Calculated properties

Compound & Space group & Functional & Remark & Enthalpy of mixing ΔH$_{mix}$ from the Pnnm end members CN and SiN [meV per atom] \\
\hline
SiCN$_{2}$ & #31 & PBEsol+D3 & doubtful: it includes the strain energy of another functional's geometry & 260.3 \\